Q: What does HSE06 hybrid DFT give for a sheet of B2PN (-1.6% uniaxial strain along a shortest lattice vector)?
A: The calculated electronic band gap is 2.51 eV.

Q: What does HSE06@PBE give for orthorhombic AsFSn2 (Pmn21) (remark: doubtful: the step to a band edge, which was taken from another method's bands, may not hold here)?
A: The calculated electronic band gap is 0.67 eV.

Q: What does DFT-LDA give for monoclinic GeNi2Si (P21/m) (-1.6% biaxial strain in the (100) plane)?
A: The calculated electronic band gap is 0.00 eV.

Task: estimate the HSE06@PBE result for Sn4S7Se (R3m).
Answer: calculated electronic band gap 1.64 eV

Q: What does HSE06@PBE give for monoclinic Ga3InSe4 (Cm)?
A: The calculated electronic band gap is 1.22 eV.

Task: estimate the GW (G0W0@PBE) result for orthorhombic perovskite barium titanate (-2.4% uniaxial strain along [100]).
Answer: calculated electronic band gap 4.32 eV
When unstrained BaTiO3 (perovskite, P4mm) is measured, the band gap is 3.3 eV (approximate).

Q: What does r²SCAN+rVV10 give for monoclinic AlGaIn2O6 (Cm)?
A: The calculated electronic band gap is 2.41 eV.

Task: estimate the DFT-LDA result for orthorhombic GeO2Zn (Cmc21).
Answer: calculated electronic band gap 1.34 eV

Q: What does HSE06@PBE give for orthorhombic MoO6W (Amm2) (+2.4% shear strain between [100] and [010])?
A: The calculated electronic band gap is 2.88 eV.

Task: estimate the DFT (PBE) result for monoclinic Br2LiN2Sc (P21/c).
Answer: calculated electronic band gap 0.00 eV

Task: estimate the PBE0@PBE result for trigonal MoSeTe (P-3m1) (+1.2% biaxial strain in the (0001) plane).
Answer: calculated electronic band gap 1.50 eV

Q: What does rSCAN give for rhombohedral Ge4Se3Te (R3m) (+1.2% uniaxial strain along [0001]) (remark: doubtful: the k-points may have missed a band edge, or a crossing of bands)?
A: The calculated electronic band gap is 0.22 eV.